Density: calculated and measured

SrLu2Se4 (Pnma): calculated: r2SCAN+rVV10 6.8 g/cm³; DFT-r2SCAN 6.67 g/cm³ | expt.: 6.74 g/cm³ (CaFe2O4 type, X-ray density)
PbF4 (I4/mmm): calculated: PBE+D3(BJ) 6.101 g/cm³; DFT-r2SCAN 6.4 g/cm³; r2SCAN+D3(BJ) 6.534 g/cm³; DFT-HSE06 5.92 g/cm³; rev-vdW-DF2 6.259 g/cm³; optB86b-vdW 6.27 g/cm³; r2SCANh 6.47 g/cm³; DFT-PBE 5.49 g/cm³ | expt.: 6.7 g/cm³
Ba3NiTa2O9 (P-3m1): calculated: DFT-PBE 7.81 g/cm³; DFT-r2SCAN 7.97 g/cm³; r2SCAN+U 7.95 g/cm³; DFT-HSE06 7.99 g/cm³ | expt.: 8.017 g/cm³ (1:2 ordered hexagonal perovskite, theoretical density from lattice parameters)
SrI2 (Pbca): calculated: DFT-r2SCAN 4.43 g/cm³; HSE06+D3 4.82 g/cm³; r2SCAN+rVV10 4.59 g/cm³; HSEsol 4.65 g/cm³; DFT-HSE06 4.397 g/cm³ | expt.: 4.55 g/cm³; 4549 kg/m³, or 4.549 g/cm³ (298 K); 4.42 g/cm³
S (C2/c): calculated: rev-vdW-DF2 2.206 g/cm³; HSE06+D3 1.966 g/cm³ | expt.: 2.103 g/cm³ (S10, 163 K)
Rb2Cr2O7 (P-1): calculated: DFT-r2SCAN 3.28 g/cm³ | expt.: 3.125 g/cm³ (triclinic); 3.12 g/cm³ (triclinic, single crystal, directly measured density, not X-ray); 3.25 g/cm³ (triclinic, single crystal, X-ray density, X-ray diffraction)
Li (P63/mmc): calculated: PBE+D3(BJ) 0.629 g/cm³ | expt.: 0.544 g/cm³ (hcp, 78 K, X-ray diffraction)
LiFeW2O8 (C2/c): calculated: r2SCAN+U 7.11 g/cm³ | expt.: 7.14 g/cm³ (directly measured density); 7.15 g/cm³ (X-ray density)
CaCN2 (R-3m): calculated: r2SCAN+rVV10 2.32 g/cm³; DFT-PBEsol 2.332 g/cm³; DFT-HSE06 2.28 g/cm³; optB86b-vdW 2.32 g/cm³; DFT-r2SCAN 2.3 g/cm³; DFT-PBE 2.237 g/cm³; rev-vdW-DF2 2.31 g/cm³; r2SCANh 2.3 g/cm³ | expt.: 2.29 g/cm³ (given as specific gravity); 2.292 g/cm³ (293 K)
MnP-type CrP: calculated: DFT-PBEsol 5.872 g/cm³; DFT (LDA) 5.99 g/cm³; DFT-PBE 5.68 g/cm³ | expt.: 5.49 g/cm³ (theoretical density); 5.484 g/cm³ (X-ray); 5.5 g/cm³ (single crystal, 300 K, electrolytic crystals, specific gravity); 5.46 g/cm³ (MnP type, powder, direct density measurement)
beta-O (R-3m): calculated: HSE06+D3 1.394 g/cm³; r2SCAN+D3(BJ) 1.529 g/cm³; rVV10 1.504 g/cm³ | expt.: 1.495 g/cm³ (β, crystallographic)
Mn3Al2Ge3O12 (Ia-3d): calculated: r2SCAN+U 4.96 g/cm³ | expt.: 4.984 g/cm³ (garnet, X-ray density); 4.95 g/cm³ (garnet, experimental density); 4.96 g/cm³ (garnet, X-ray density)